DFT results

r2SCAN gives a neutral Ni-on-Cu antisite (4-fold site) in Sr2Cu3NiAs4 (P-4m2) (30-atom cell) a mean outward shift of the defect site's first shell of neighbours of -0.065 Å and a largest shift of a host atom of 0.066 Å.
PBEsol gives trigonal RbNiInCl6(11-20) surface (P312) (film 12.7 angstroms in thickness) an ionization energy of 6.28 eV.
PBEsol gives neutral Nb on the Al site (next to 8 Al and 4 Mo) in tetragonal TiNbMo2Al12 (I4/mmm) (32-atom supercell) a density of states within about 0.4 eV of the Fermi level of 0.383 states/eV per atom.
r²SCAN+rVV10 gives Ag substituting for Cu in Ti2FePt2CuAl2 (P-4m2) (1 in 4) a density of states within about 0.4 eV of the Fermi level of 0.473 states/eV per atom, a spin polarisation near the Fermi level of 9.71 %, a net spin moment of the cell of 7.056 μB and a largest spin moment on one atom of 2.141 μB.
SCAN predicts that In3GaAl8As12 (Cm) has a mean electron effective mass of 0.10 m_e.
r2SCAN gives a neutral S vacancy in rhombohedral LaYSeS (R3m) (supercell size: 28 atoms, reference: pure elements) a formation energy of 5.14 eV.
LDA predicts that Ni substituting for Co in inverse Heusler Fe2CoSi (F-43m) (1 in 8) has a density of states within about 0.4 eV of the Fermi level of 0.785 states/eV per atom, a spin polarisation near the Fermi level of -19.72 %, a net spin moment of the cell of 37.87 μB and a largest spin moment on one atom of 2.498 μB.
PBEsol gives tetragonal MnCo3 (I4/mmm) (remark: doubtful) an elastic Debye temperature of 615.5 K.
MACE-MPA-0 (machine-learned potential) gives rhombohedral Ce3Rh2 (R-3) a formation energy of -0.60 eV/atom.
HSE06 predicts that neutral Ti on the Ta site (6-fold site) in monoclinic Ti3Ta3Si4 (C2) (30-atom supercell) has a density of states within about 0.4 eV of the Fermi level of 0.289 states/eV per atom.
PBEsol+D3(BJ) predicts that a neutral As vacancy in rhombohedral ordered AlP0.5As0.5 (R-3m) (32-atom supercell) has a density of states within about 0.4 eV of the Fermi level of 0.242 states/eV per atom.
rev-vdW-DF2 gives a neutral Ag vacancy (5-fold site) in tetragonal Sr2Ag3InGa4 (P-4m2) (30-atom supercell) a density of states within about 0.4 eV of the Fermi level of 0.483 states/eV per atom.
PET-OMAD-S+D3(BJ) (machine-learned potential) predicts that trigonal Ca2In2S5 (P-3m1) has a lowest optical phonon at the zone centre (negative if imaginary) of 18.05 cm⁻¹.
LDA predicts that tetragonal RbMgSb (P4/nmm) has a bulk modulus of 26 GPa.
SevenNet-l3i5 (machine-learned potential) predicts that a La atom occupying a Ca lattice site (6-fold site) in rhombohedral Ca4PdO6 (R-3c) (substituted fraction x = 1/16) has a substitution energy of -1.33 eV.
LDA gives Au substituting for Cu in CuFeCoGe2 (P2/c) (1 in 6) (remark: doubtful: it includes the strain energy of another functional's geometry) a substitution energy of 0.59 eV.
HSE06 predicts that rhombohedral In5N4P (R3m) has a theoretical band gap of 0.00 eV.
r2SCAN gives tetragonal Tl2MnBrCl5 (I4mm) a volume of 26.3 Å³/atom.
PBEsol+D3 predicts that tetragonal Cu3AsS4 has a density of states within about 0.4 eV of the Fermi level of 0.232 states/eV per atom.
PBEsol gives Y7Pt2Se2 (Imm2) a volume of 24.5 Å³/atom.
SevenNet-l3i5 (machine-learned potential) predicts that a P atom occupying a Hg lattice site in stannite Cu2HgGeS4 (I-42m) (substituted fraction x = 1/4) has a substitution energy of 1.41 eV.
r2SCAN predicts that neutral Y on the Pt site in tetragonal YPt2Cu (P4/mmm) (32-atom supercell) has a mean outward shift of the defect site's first shell of neighbours of 0.080 Å and a largest shift of a host atom of 0.162 Å.
PBEsol gives monoclinic Al5P2As2Sb (Cm) (remark: without LO-TO splitting) a highest zone-center phonon frequency of 420 cm-1.
AM05 predicts that Rh (Fm-3m) has a density of states within about 0.4 eV of the Fermi level of 1.422 states/eV per atom.